Computed values

LiSbO3 (space group R-3c), (11-20) surface plane, 10.4 Å slab
functional: DFT (r2SCAN)
surface energy per unit area: 1.7 J m-2

YSc2Al (space group P4mm), (110) surface, 7.0 Å film
functional: DFT (LDA)
remark: doubtful: it includes the strain energy of another functional's geometry
surface energy per unit area: 1.3 J m-2

Pd5Ni (space group R32), (10-10) surface plane, 8.1 Å slab
functional: hybrid DFT (HSE06)
remark: doubtful: it includes the strain energy of another functional's geometry
surface energy per unit area: 1.3 J m-2

BaCrO4 (space group Cmcm), (001) surface, 7.9 Å film
functional: optB88-vdW
remark: doubtful: it includes the strain energy of another functional's geometry
surface energy per unit area: 0.4 J m-2